{"compound": "GaN", "system": "Mn–vacancy complex (MnGa–VN), charge -1, spin 2, about C1 symmetry, nucleus: N with 4 Ga at 1.94 to 1.95 Å, 4.31 Å from the atom with the most spin", "method": "HSE06", "remark": "may be spin-contaminated", "isotropic hyperfine parameter A_iso of ¹⁴N [MHz]": -3.44, "axial part b of the ¹⁴N hyperfine interaction (A∥ = a_iso + 2b) [MHz]": -0.27, "¹⁴N NQCC [MHz]": 0.24, "electric field gradient asymmetry parameter": 0.77, "local spin population from Voronoi analysis [electrons]": -0.031, "s contribution to the site's PAW-sphere spin magnetisation [electrons]": -0.005}
{"compound": "AlN", "system": "Ca–Ti complex (CaAl–TiAl), charge +1, spin 1/2, about C1 symmetry, nucleus: N with 3 Al at 1.90 to 1.94 Å and 1 Ca at 2.21 Å, with the most spin", "method": "HSE06", "isotropic hyperfine parameter A_iso of ¹⁴N [MHz]": 24.0, "axial part b of the ¹⁴N hyperfine interaction (A∥ = a_iso + 2b) [MHz]": 35.7, "¹⁴N NQCC [MHz]": 5.05, "electric field gradient asymmetry parameter": 0.02, "local spin population from Voronoi analysis [electrons]": 0.750, "s contribution to the site's PAW-sphere spin magnetisation [electrons]": 0.018}
{"compound": "hexagonal BN", "system": "Mg–Mg complex (MgB–MgB), at the measured lattice, charge -1, spin 1/2, about C1 symmetry, nucleus: N with 3 B at 1.42 to 1.47 Å, 2.45 Å from the atom with the most spin", "method": "r2SCAN on HSE06 geometries", "remark": "this charge is never the stable one; in a test radical the isotropic part was over 25% off the all-electron value", "isotropic hyperfine parameter A_iso of ¹⁴N [MHz]": 9.61, "axial part b of the ¹⁴N hyperfine interaction (A∥ = a_iso + 2b) [MHz]": 2.15}
{"compound": "β-Si3N4", "system": "Re substituting for Si (ReSi), charge +2, spin 1/2, about Cs symmetry, nucleus: N with 2 Si at 1.77 to 1.79 Å and 1 Re at 1.85 Å, 1.85 Å from the atom with the most spin", "method": "DD-PBE0 on HSE06 geometries", "isotropic hyperfine parameter A_iso of ¹⁴N [MHz]": -4.24, "axial part b of the ¹⁴N hyperfine interaction (A∥ = a_iso + 2b) [MHz]": 2.25, "¹⁴N NQCC [MHz]": 0.83, "local spin population from Voronoi analysis [electrons]": 0.022}